DFT results

Ag₃Cu₃Sn₂ [Pm], +1.6% [001] uniaxial strain by r2SCAN+D3(BJ) → electronic density of states near the Fermi level (within about 0.4 eV) 0.247 states/eV per atom, elastic strain energy 0.949 meV atom⁻¹, uniaxial stress (+ tensile, − compressive) 1.096 GPa
PtSSe [P-1] by LDA (VWN) → electronic density of states near the Fermi level (within about 0.4 eV) 0.203 states/eV per atom
Zr₈CN₇ [C2/m] by DFT (PBE) → electronic density of states near the Fermi level (within about 0.4 eV) 0.314 states/eV per atom, modulus of rigidity (Hill average) 154.4 GPa, aggregate Young's modulus Y (VRH) 382.9 GPa
Mn3FeNi12 [P4/mmm] by RPBE → electronic density of states near the Fermi level (within about 0.4 eV) 0.866 states/eV per atom, spin polarization around the Fermi energy -1.40 %, max. atomic spin moment ms 3.174 Bohr magnetons
Hf3Ti2MoN6 [Pm], -0.8% biaxial strain in the (010) plane by revTPSS → electronic density of states near the Fermi level (within about 0.4 eV) 0.372 states/eV per atom
CaFe2OS2 [Pmmn] by SCAN → electronic density of states near the Fermi level (within about 0.4 eV) 0.339 states/eV per atom, spin polarization around the Fermi energy -57.46 %, max. atomic spin moment ms 3.419 Bohr magnetons
TiSn₃Se₈ [C2/m], under biaxial strain of -1% in the (100) plane by r2SCAN+D3(BJ) (remark: doubtful) → electronic density of states near the Fermi level (within about 0.4 eV) 0.159 states/eV per atom
Hf7CN6 [R-3m], -1% biaxial strain in the (0001) plane by DFT (r2SCAN) → electronic density of states near the Fermi level (within about 0.4 eV) 0.269 states/eV per atom, elastic strain energy 3.877 meV atom⁻¹, average in-plane stress (σxx + σyy)/2 (tensile > 0) -5.254 GPa